Computed values

- rutile TiO2 codoped with 1 Y_Ti and 1 Ta_Ti per 16 f.u., lowest arrangement found, stress-free, space group Cm, the ideal rutile cell's axes a ≤ b: r2SCAN+rVV10 (remark: not checked against measurements; the rutile cell can't hold a distortion that may lower it) lattice constant a 4.623 Å, lattice constant b 4.623 Å, lattice constant c 2.996 Å, volume per formula unit 32.02 Å³, largest deviation of a cell angle from 90° 0.4 degrees
- wurtzite Al0.67Sc0.33N with silicon substituted on 6.25% of cation sites and a compensating cation-vacancy concentration of 2.08% of cation sites, stress-free, one quasi-random Al28Sc16Si3N48 cell: DFT-r2SCAN (remark: not checked against measurements) lattice constant a 3.249 Å, lattice constant c 5.035 Å
- Cr-doped wurtzite AlN with Cr on 8.33% of cation sites, stress-free, one quasi-random Al44Cr4N48 cell: DFT-HSE06 (remark: not checked against measurements) lattice constant a 3.127 Å, lattice constant c 4.947 Å
- GaN (wurtzite), Be content 8.33% and Ge content 8.33% of cation sites, stress-free, one quasi-random Ga40Be4Ge4N48 cell: DFT-HSE06 (remark: not checked against measurements) lattice constant a 3.152 Å, lattice constant c 5.125 Å
- rutile TiO2 with 4 Ti replaced by Al and 2 oxygen vacancies in a supercell of 12 formula units, lowest arrangement found, stress-free, space group Pmma, the ideal rutile cell's axes a ≤ b: DFT (LDA) (remark: not checked against measurements) lattice constant a 4.486 Å, lattice constant b 4.486 Å, lattice constant c 2.917 Å, volume per formula unit 29.31 Å³, largest deviation of a cell angle from 90° 3.3 degrees
- (Ca, F) co-doped rutile TiO2 with 1 Ca replacing Ti and 2 F replacing O in 8 formula units, lowest arrangement found, stress-free, space group P1, the ideal rutile cell's axes a ≤ b: DFT (LDA) (remark: not checked against measurements) lattice constant a 4.601 Å, lattice constant b 4.622 Å, lattice constant c 2.995 Å, volume per formula unit 31.85 Å³, largest deviation of a cell angle from 90° 0.7 degrees
- rutile-structured TiO2 with Ti-site Ge substitution (1 in 8 f.u.), (001) film at -2% biaxial strain, space group C2/m, the ideal rutile cell's axes a ≤ b: DFT-PBEsol (remark: not checked against measurements) lattice constant a 4.484 Å, lattice constant b 4.484 Å, lattice constant c 2.977 Å, volume per formula unit 29.94 Å³, largest deviation of a cell angle from 90° 0.3 degrees
- wurtzite GaN with Mg on 25% of the cation sites and Ti on 25% of the cation sites, stress-free, one quasi-random Ga24Mg12Ti12N48 cell: r2SCAN+rVV10 (remark: not checked against measurements) lattice constant a 3.258 Å, lattice constant c 5.163 Å
- In-doped wurtzite AlN with In on 41.7% of cation sites, stress-free, one quasi-random Al28In20N48 cell: DFT-HSE06 (remark: not checked against measurements) lattice constant a 3.278 Å, lattice constant c 5.283 Å
- Mg/Nb co-doped rocksalt GaN with 4.17% Mg and 2.08% Nb on the cation sites, stress-free, one quasi-random Ga45Mg2NbN48 cell: DFT (LDA) (remark: not checked against measurements) lattice constant a 4.194 Å
- ZrO2 in the polar orthorhombic phase (space group Pca2_1, No. 29) with uncompensated V_O on 1.56% of O sites, (001) film at -2% biaxial strain, Zr32O63 cell: DFT-r2SCAN (remark: not checked against measurements) lattice constant a 5.178 Å, lattice constant b 4.971 Å, lattice constant c 5.158 Å
- tetragonal BaMg2Ge2 (space group I4/mmm, no. 139): DFT-r2SCAN lattice constant a 4.664 Å, lattice constant c 11.368 Å [expt.: a = 4.67, c = 11.33 Å (ThCr2Si2 type)]
- rock salt Zn0.67Mg0.33O with Ge on 2.08% of the cation sites and compensating vacancies on 2.08% of the cation sites, stress-free, one quasi-random Zn30Mg16GeO48 cell: DFT-PBEsol (remark: not checked against measurements) lattice constant a 4.246 Å
- AlN (wurtzite), Zn content 16.7% and Zr content 16.7% of cation sites, (0001) film at -3% biaxial strain, one quasi-random Al32Zn8Zr8N48 cell: DFT-PBEsol (remark: not checked against measurements) lattice constant a 3.128 Å, lattice constant c 5.196 Å
- GaN (wurtzite), Be content 25% and Sn content 25% of cation sites, stress-free, one quasi-random Ga24Be12Sn12N48 cell: DFT-HSE06 (remark: not checked against measurements) lattice constant a 3.180 Å, lattice constant c 5.130 Å
- polar orthorhombic (Pca21) HfO2 with Y on 12.5% of the cation sites and compensating vacancies on 3.12% of the O sites, with the dopants clustered on neighbouring sites, stress-free, Hf28Y4O62 cell: DFT-PBEsol (remark: not checked against measurements) lattice constant a 5.227 Å, lattice constant b 5.063 Å, lattice constant c 5.101 Å
- rutile-structured TiO2, (001) film at +1% biaxial strain, space group P42/mnm, the ideal rutile cell's axes a ≤ b: DFT (LDA) (remark: not checked against measurements) lattice constant a 4.597 Å, lattice constant b 4.597 Å, lattice constant c 2.901 Å, volume per formula unit 30.65 Å³
- CsCl-type osmium monosilicide: DFT-r2SCAN lattice constant a 2.9359 Å [expt.: a = 2.963 Å (CsCl type)]
- indium-doped AlN, hexagonal BN-like polymorph with planarity enforced, 16.7% cation-site doping, clamped to the wurtzite phase's (0001) plane at -2% biaxial strain, one quasi-random Al40In8N48 cell: DFT (LDA) (remark: not checked against measurements) lattice constant a 3.090 Å, lattice constant c 4.836 Å
- C/O co-substituted wurtzite-type Al0.75Sc0.25N with anion fractions x_C = 4.17% and x_O = 4.17%, stress-free, one quasi-random Al36Sc12C2N44O2 cell: DFT-PBEsol (remark: not checked against measurements) lattice constant a 3.244 Å, lattice constant c 4.937 Å
- Er-doped wurtzite AlN with Er on 25% of cation sites, stress-free, one quasi-random Al36Er12N48 cell: DFT-PBEsol (remark: not checked against measurements) lattice constant a 3.281 Å, lattice constant c 5.103 Å
- layered hexagonal (held flat) AlN with Y on 41.7% of the cation sites, stress-free, one quasi-random Al28Y20N48 cell: DFT-r2SCAN (remark: not checked against measurements) lattice constant a 3.594 Å, lattice constant c 4.639 Å
- Pt2CdZn (space group P4/mmm): RPBE lattice constant a 2.977 Å, lattice constant c 7.422 Å [expt.: a = 2.9, c = 7.24 Å (Guinier powder diffraction)]
- zinc blende GaN co-doped with 25% Mg and 12.5% Nb on the cation sites, stress-free, one quasi-random Ga30Mg12Nb6N48 cell: DFT (LDA) (remark: not checked against measurements) lattice constant a 4.551 Å